Q: What does HSE06 (relaxed in HSE06) give for hydrogen–vacancy complex (one H in V_O) in low-density amorphous InGaZnO4 with ρ = 5.24 g/cm³ (remark: a learned potential made the glass; not checked against measurements; leaves out levels buried in the valence band; some of its traps are shallow in r2SCAN, and may ionise in a larger cell)?
A: The standard deviation over sites of the occupied Kohn-Sham defect level, charge -1 is 0.33 eV.